wurtzite-type Al0.67Sc0.33N(0001) capacitor with Ru-terminated RuAl(001) electrodes at zero bias, 8 cation planes thick, ordered alloy with zigzag chains of the rarer cation, CsCl-type RuAl strained to fit the film, abrupt single-domain model, at the interface that the polarization points away from by r2SCAN+rVV10 (remark: not checked against measurements; the electrode is strained by up to 5.5%) => areal number density of film Sc to electrode Ru contacts 14.5 per nm², length of the shortest contact between scandium in the film and ruthenium in the electrode 2.69 Å, average Sc(film)–Ru(electrode) contact distance 3.15 Å